{"compound": "BaSrPt", "space_group": "No. 12", "method": "r²SCAN+rVV10", "energy of exfoliation [meV Å⁻²]": 36.3, "energy per atom required to isolate a layer from the bulk [meV atom⁻¹]": 207, "monolayer DOS at E_F [per eV per atom]": 0.86, "Φ_monolayer [eV]": 2.64, "net moment μ_net of the free-standing layer [μB per formula unit]": 0.24}
{"compound": "Ta4SiC2", "space_group": "No. 63", "method": "r2SCAN meta-GGA", "minimum Ta–C interatomic distance [Å]": 2.14, "minimum Ta–Si interatomic distance [Å]": 2.51}
{"compound": "BiScO4", "space_group": "No. 65", "system": "Sc-on-Bi antisite defect (Sc_Bi)", "method": "r²SCAN with HSE06 band edges", "number of unpaired electrons in the +2 charge state": 2, "number of unpaired electrons in the 0 charge state": 0.00, "number of unpaired electrons in the -1 charge state": 1, "number of unpaired electrons in the -2 charge state": 0.00}
{"compound": "LaRhC2(100) slab", "space_group": "No. 76", "system": "terminated by Rh2C3 over La2C", "method": "r2SCAN meta-GGA", "surface formation energy [J/m²]": 1.6}
{"compound": "Ca2Mn2Si2C", "space_group": "No. 139", "method": "r²SCAN+rVV10", "formation energy [eV atom⁻¹]": -0.3}
{"compound": "Sc11Nb3O24", "space_group": "P1", "system": "Zr on Sc's site, site 1a at 0.51 0.51 0.5, in the growth that favours it most", "method": "r²SCAN with HSE06 band edges", "remark": "further charges may be stable", "formation energy at the VBM for charge state +1 [eV]": -3.85}
{"compound": "Cd3ZnTe4", "space_group": "I-42m", "system": "interstitial Te", "method": "r²SCAN+rVV10 with HSE06 band edges", "zero-phonon line energy E_ZPL for capture of an electron by the defect with charge +1 [eV]": 1.39, "Franck–Condon relaxation energy on electron trapping by the +1 charge state [eV]": 0.18, "average phonon energy ⟨ħω⟩ for electron trapping at a defect of charge +1 [meV]": 15, "lower bound to the Huang-Rhys S factor for electron capture at a centre in charge state +1": 11.5, "classical CC-diagram barrier to nonradiative electron trapping by a defect of charge +1 [eV]": 2.09, "luminescence peak if a centre of charge +1 captures an electron radiatively [eV]": 1.22}
{"compound": "bixbyite In2O3", "space_group": "No. 206", "system": "Zr-Mo pair (Zr_In–Mo_In)", "method": "HSE06 hybrid DFT", "E_bind for Fermi level at the host's own trapped hole's level (energy cost of separating the pair) [eV]": -0.90, "E_bind for Fermi energy at mid-gap (energy cost of separating the pair) [eV]": -0.90, "E_bind for Fermi energy at the conduction band edge (energy cost of separating the pair) [eV]": -0.28, "E_bind for neutral pair from neutral constituents (energy cost of separating the pair) [eV]": -0.28}
{"compound": "Ni2V2O7(100) slab", "space_group": "No. 14", "system": "terminated by O over O", "method": "r²SCAN+U", "local magnetic moment of the topmost Ni atoms [μ_B]": 1.60}
{"compound": "Ge3Si(101) slab", "space_group": "No. 115", "system": "terminated by 2 Ge over GeSi, from the bulk band edges", "method": "HSE06 hybrid DFT", "E_vac − E_CBM [eV]": 4.1}
{"compound": "C8H6N3NaO2", "space_group": "No. 15", "method": "HSE06 hybrid DFT", "calculated band gap of the monolayer [eV]": 4.18}
{"compound": "ferroelectric orthorhombic HfO2", "system": "Sc-Al pair (Sc_Hf–Al_Hf)", "method": "HSE06 hybrid DFT", "E_bind for (Al_Hf-Sc_Hf)⁻² from Al_Hf⁻¹ + Sc_Hf⁻¹ (energy cost of separating the pair) [eV]": -0.08}
{"compound": "CdSiAsP", "space_group": "No. 24", "system": "substitutional O on the P site (O_P)", "method": "r²SCAN with HSE06 band edges", "remark": "further charges may be stable", "zero-phonon line energy E_ZPL for capture of a hole by the defect with charge -1 [eV]": 1.27, "reorganization energy for hole capture by the q = -1 defect [eV]": 0.71, "mean phonon energy ħω for hole capture at q = -1 [meV]": 16, "lower limit of the Huang-Rhys parameter for hole capture at q = -1": 44.8, "classical nonradiative hole-trapping barrier (defect charge -1 before capture) [eV]": 0.11, "emission peak energy for radiative hole capture in charge state -1 [eV]": 0.55}
{"compound": "antifluorite K2PtCl6(331) slab", "system": "terminated by 2 Cl (out of KCl3) over KCl (out of KCl3) and Pt, from the bulk band edges", "method": "r²SCAN+rVV10", "IP [eV]": 7.4}
{"compound": "MgO", "space_group": "No. 225", "system": "substitutional Ga on the Mg site (Ga_Mg)", "method": "HSE06 hybrid DFT", "remark": "further charges may be stable", "(+1/-1) thermodynamic transition level above the valence band edge [eV]": 5.66, "(+1/-1) thermodynamic transition level below the conduction band edge [eV]": 0.88}
{"compound": "TbRhZn", "space_group": "No. 62", "system": "dilute Cu dopant", "method": "r2SCAN meta-GGA", "remark": "it replaces Rh", "solution energy E_sol at solute saturation [eV]": 0.00, "volume change [Å³ per solute atom]": 0.1}
{"compound": "LaGaTe2", "space_group": "No. 11", "system": "substitutional Br on the Te site (Br_Te), on the 2e position, fractional coordinates 0.7, 0.25, 0.42", "method": "r²SCAN+rVV10 with HSE06 band edges", "(+1/0) thermodynamic transition level above the valence band edge [eV]": 1.52, "(+1/0) thermodynamic transition level below the conduction band edge [eV]": 0.00}
{"compound": "Ge3Si13", "space_group": "No. 1", "system": "substitutional B on the Ge site (B_Ge), 1a site, fractional coordinates 0, 0, 0, growth limit where the defect forms most readily", "method": "r²SCAN with HSE06 band edges", "formation energy at the VBM for charge state 0 [eV]": 1.21, "formation energy at the VBM for charge state -1 [eV]": 1.24}
{"compound": "HfZrO4", "space_group": "No. 7", "system": "Si-Al pair (Si_Hf–Al_Hf), chemically ordered alloy", "method": "PBE0", "remark": "some electrons of Al_Hf–Si_Hf(-3) may be the host's own; some electrons of Si_Hf(-2) may be the host's own", "E_bind for (Al_Hf-Si_Hf)⁻³ from Al_Hf⁻¹ + Si_Hf⁻² (energy cost of separating the pair) [eV]": 0.53}
{"compound": "ZnSeO3(010) slab", "space_group": "No. 61", "system": "terminated by O over ZnO, from the bulk band edges", "method": "HSE06 hybrid DFT", "E_vac − E_CBM [eV]": 2.0}
{"compound": "chalcopyrite AgGaSe2(101) slab", "system": "terminated by Se over Ga, from the bulk band edges", "method": "HSE06 hybrid DFT", "IP [eV]": 6.1}
{"compound": "C4H6AgN3", "space_group": "I-42d", "system": "(100) surface, ending in 2 H over NH2 (out of C2NH2), 2 C, 2 C (out of C2NH2) and 2 H, from the bulk band edges", "method": "r²SCAN+rVV10", "E_vac − E_CBM [eV]": 2.5}
{"compound": "beta-Ga2O3", "system": "O-S pair (O_i–S_O)", "method": "HSE06 hybrid DFT", "metastable (+1/0) thermodynamic transition level above the valence band edge [eV]": 1.94, "metastable (+1/0) thermodynamic transition level below the conduction band edge [eV]": 2.24, "metastable (-1/-2) thermodynamic transition level above the valence band edge [eV]": 3.10, "metastable (-1/-2) thermodynamic transition level below the conduction band edge [eV]": 1.08}
{"compound": "HfV2O7", "space_group": "No. 205", "system": "substitutional Mo on the vanadium site (Mo_V)", "method": "DD-RSH-CAM", "remark": "further charges may be stable", "(+1/0) thermodynamic transition level above the valence band edge [eV]": 3.76, "(+1/0) thermodynamic transition level below the conduction band edge [eV]": 2.32}